DFT results

When the reaction La-O + NH3 → La-NH2 + H-O of one molecule with one La-O bond in La2Hf2O7 in non-crystalline form (at one 2.41 Å bond picked for a low transition state and for a low product, with the attacked La bonded to 6 O, and the leaving O to 1 Hf and 2 La at angles of 86° and 117° to the bond, at the transition state) is calculated with r2SCAN+rVV10 (remark: a learned potential made the glass; other bonds change too), the atoms-in-molecules (AIM) charge on the La undergoing attack is 2.14 e, the Bader charge q(O) of the leaving atom is -1.34 e, the Bader charge of the molecule-derived N is -1.48 e and the Bader charge on the transferred H atom is 0.55 e.